{"compound": "hexagonal MgCu6Al", "space_group": "P-6m2", "system": "neutral Al antisite on the Cu site (site 1 of 2), 24-atom cell", "method": "DFT (PBEsol)", "remark": "doubtful", "density of states N(E) averaged over approximately E_F ± 0.4 eV [states/eV per atom]": 0.323}
{"compound": "monoclinic Y4CuIn (100) surface", "space_group": "P21/m", "system": "10.4 Å film", "method": "HISS", "remark": "doubtful: it includes the strain energy of another functional's geometry", "γ_surf [J m⁻²]": 1.1}
{"compound": "orthorhombic CaSn4Se6", "space_group": "Cmm2", "method": "rMS-RPBEl", "calculated electronic band gap [eV]": 0.0}
{"compound": "monoclinic Sc3Ag3Te4Se2", "space_group": "C2/m", "method": "DFT (PBEsol)", "Voigt–Reuss–Hill shear modulus [GPa]": 23.05, "Young's modulus (Voigt–Reuss–Hill average) [GPa]": 61.75, "ΔH_mix relative to ScAgTe2 (P-3m1) and ScAgSe2 (P-3m1) [meV per atom]": 7.398, "isotropic Poisson ratio (VRH)": 0.339, "longitudinal wave speed c_L in a polycrystal [km/s]": 3.795, "polycrystalline shear wave velocity [km/s]": 1.872}